DFT results

* (001)-oriented Ba4Sn3O10 surface in I4/mmm, O termination above Ba, from the bulk band edges: r²SCAN ionization potential 4.06 eV
* CaPdTeO6 in P-31c, (10-10) surface, ending in Pd (out of PdTe) over half a plane of O, half a plane of O, Te (out of PdTe) and Ca2O4, from the bulk band edges: HSE06 ionization potential 7.04 eV
* alpha-ZnP2 in P43212, (001) surface, ending in Zn over P, from the bulk band edges: HSE06 ionization potential 5.34 eV
* In2AlP3 in I-4m2, (001) surface, ending in half a plane of In over P and Al, from the bulk band edges: HSE06 ionization potential 5.15 eV
* (110)-oriented Sr2OsH6 surface in Fm-3m, 2 H termination above Sr2OsH2, from the bulk band edges: HSE06 ionization potential 4.96 eV
* (110)-oriented V4Co5Sb5 surface in I-4, half a plane of Sb termination above Co, from the bulk band edges: HSE06 ionization potential 4.99 eV
* (10-11)-oriented Ba2CdB6O12 surface in R-3, O termination above O, from the bulk band edges: HSE06 ionization potential 7.86 eV
* (0001)-oriented NiSnTeO6 surface in P-31c, Sn termination above 3 O, from the bulk band edges: HSE06 ionization potential 6.97 eV
* MnFeO(BO3) in Pnma, (010) surface plane, half a plane of MnFeO(BO3) termination above MnFeO(BO3), from the bulk band edges: HSE06 ionization potential 5.12 eV
* (101)-oriented Sr3Ti2O5F4 surface in I4/mmm, half a plane of Sr termination above O, from the bulk band edges: r²SCAN ionization potential 4.60 eV
* (001)-oriented ordered AgAlSe0.5S1.5 surface in C2, S termination above Al, from the bulk band edges: r²SCAN ionization potential 6.38 eV
* (111)-oriented lutetium nickelate surface in P2_1/c, 3 O termination above O, from the bulk band edges: r²SCAN ionization potential 6.00 eV